HfAuAg [I4mm] | HSE06 | second-order elastic constant C44: 64.37 GPa
ZrTaGaC [P3m1] | MACE-MPA-0 (machine-learned potential) | second-order elastic constant C44: 95.63 GPa | Poisson's ratio (Hill): 0.263 | longitudinal wave velocity of the polycrystalline aggregate: 5.273 km/s | isotropic aggregate V_S: 2.990 km/s | Debye temperature from elastic wave velocities: 395.8 K
Cd2Zn4S5Se [P3m1] | Stillinger-Weber (force field) | second-order elastic constant C44: 28.57 GPa | Poisson's ratio (Hill): 0.316 | longitudinal wave velocity of the polycrystalline aggregate: 5.234 km/s | isotropic aggregate V_S: 2.716 km/s | Debye temperature from elastic wave velocities: 324.1 K
Hf2PdAs4 [P-4m2] | PET-MAD-S 1.6 (machine-learned potential) | second-order elastic constant C44: 54.27 GPa | Poisson's ratio (Hill): 0.324 | longitudinal wave velocity of the polycrystalline aggregate: 4.397 km/s | isotropic aggregate V_S: 2.242 km/s | Debye temperature from elastic wave velocities: 281.7 K
In2Al4As3Bi3 [P3m1] | PBEsol | second-order elastic constant C44: 21.07 GPa | Poisson's ratio (Hill): 0.287 | longitudinal wave velocity of the polycrystalline aggregate: 3.846 km/s | isotropic aggregate V_S: 2.102 km/s | Debye temperature from elastic wave velocities: 227.2 K
EuLiTeF [P4/nmm] | r2SCAN | second-order elastic constant C44: 32.36 GPa | largest single-site spin moment (m_max): 6.849 μB | Poisson's ratio (Hill): 0.243 | longitudinal wave velocity of the polycrystalline aggregate: 3.664 km/s | isotropic aggregate V_S: 2.135 km/s | Debye temperature from elastic wave velocities: 253.0 K
ZrPd5In [P4/mmm] | MACE-MPA-0 (machine-learned potential) | second-order elastic constant C44: 59.23 GPa | Poisson's ratio (Hill): 0.327 | longitudinal wave velocity of the polycrystalline aggregate: 4.282 km/s | isotropic aggregate V_S: 2.171 km/s | Debye temperature from elastic wave velocities: 276.2 K
CsCl-type VRu | LDA | second-order elastic constant C44: 111.7 GPa | Poisson's ratio (Hill): 0.363 | longitudinal wave velocity of the polycrystalline aggregate: 6.422 km/s | isotropic aggregate V_S: 2.980 km/s | Debye temperature from elastic wave velocities: 426.9 K
TiNb2WC4 [R3m] | PET-OMAD-S (machine-learned potential) | second-order elastic constant C44: 180.3 GPa | Poisson's ratio (Hill): 0.278 | longitudinal wave velocity of the polycrystalline aggregate: 7.240 km/s | isotropic aggregate V_S: 4.014 km/s | Debye temperature from elastic wave velocities: 607.3 K
ordered GaAs0.2Sb0.8 [I-4] | SevenNet-0+D3(BJ) (machine-learned potential) | second-order elastic constant C44: 20.85 GPa | Poisson's ratio (Hill): 0.346 | empirical-model Hv: 2.576 GPa | longitudinal wave velocity of the polycrystalline aggregate: 3.622 km/s | isotropic aggregate V_S: 1.760 km/s | Debye temperature from elastic wave velocities: 195.2 K
SrNbB4 [P6/mmm] | PET-OMat-S (machine-learned potential) | second-order elastic constant C44: 156.8 GPa | Poisson's ratio (Hill): 0.163 | longitudinal wave velocity of the polycrystalline aggregate: 8.524 km/s | isotropic aggregate V_S: 5.407 km/s | Debye temperature from elastic wave velocities: 790.1 K
Ir7Ni [Fm-3m] | PBEsol | second-order elastic constant C44: 254.6 GPa | largest single-site spin moment (m_max): 0.866 μB | Poisson's ratio (Hill): 0.258 | longitudinal wave velocity of the polycrystalline aggregate: 5.517 km/s | isotropic aggregate V_S: 3.152 km/s | Debye temperature from elastic wave velocities: 435.1 K